DFT results

With r2SCAN, we obtain for tetragonal NaMg₄(AsO₄)₃ (space group I4̄2d) an E_f of -2.22 eV per atom.